DFT results

According to GGA-PBEsol, a neutral Al vacancy (site 1 of 5) in Ba2MgAl7 (P-4m2) (30-atom cell) has a density of states within about 0.4 eV of the Fermi energy of 0.408 states/eV per atom.

According to r2SCAN meta-GGA, ZrTaC₂(0 1 0) surface (Pmmn) (9.1 Å slab) has a mean nearest-neighbour distance of 2.199 Å, a film thickness t from the outermost nuclear positions of 6.944 Å and a minimum nearest-neighbour distance of 2.070 Å.

According to GGA-PBEsol, Co replacing Ir in Ti₂Ir₂Au (P4/mbm) (on 1 of 12 sublattice sites) has a density of states within about 0.4 eV of the Fermi energy of 0.613 states/eV per atom.

According to MS1, SrAg₂SbAs (P4/nmm) has a calculated band gap of 0.00 eV.

At the HSE06 hybrid DFT level, a (111) slab of La₆In₂N (ca. 12 Å thick, in the ordered crystal's own setting, outermost In sites occupied by Tl) shows a vacuum work function of 3.05 eV.

According to MS0, Cl replacing S (2-fold site) in a sheet of tin sesquisulfide (on 1 of 18 sublattice sites) has a vacuum work function of 4.43 eV.

At the r2SCAN meta-GGA level, Se replacing Ru in Ba₂LaRuO₆ (R-3) (on 1 of 4 sublattice sites) (remark: not the ground state) shows a net spin magnetisation per cell of 8 μ_B and a maximum site-projected spin moment of 1.650 μ_B.

According to HSE06 hybrid DFT, Sc₃CrS₆ (R-3) has a formation energy from the elements of -1.85 eV atom⁻¹.

At the HSE06 hybrid DFT level, Pt replacing Pd (12-fold site) in SrPd₆Si₄ (P-6m2) (on 1 of 18 sublattice sites) shows a density of states within about 0.4 eV of the Fermi energy of 0.295 states/eV per atom.

At the MS2 level, MoVPt₂Se₈ (P2) (remark: doubtful) shows a density of states within about 0.4 eV of the Fermi energy of 0.316 states/eV per atom, a spin polarization P close to the Fermi level of -26.11 % and a maximum site-projected spin moment of 1.463 μ_B.

At the HSE06 hybrid DFT level, Ga₂Al₃PSb₃As (C2) shows a mean separation ⟨d⟩ between arsenic and its 4 closest neighbors of 2.483 Å and a mean separation ⟨d⟩ between antimony and its 4 closest neighbors of 2.632 Å.

According to GGA-PBEsol, LaPtAlSi₂ (I4mm) has a lowest q = 0 optical phonon frequency ν_opt (minus sign if imaginary) of 78.21 cm^-1.

According to r2SCAN meta-GGA, Sn replacing In (10-fold site) in BaIr₂In₉ (P6/mmm) (on 1 of 18 sublattice sites) has a substitution energy E_sub of 0.39 eV.

At the r2SCAN+rVV10 level, the (001) surface of ScIrO4 (P21/c) (7.0 Å film) shows an ionization energy of 5.85 eV.

According to mBEEF, Sc2MnCo2Al (C2/m) has a net magnetization of 0.65 μB/atom.

According to vdW-DF-cx, Mg₃Ag₂Ga₄Al₂(10-10) surface (P-3m1) (7.6 Å slab) (remark: doubtful: it includes the strain energy of another functional's geometry) has a surface energy per unit area of 1.19 J m-2.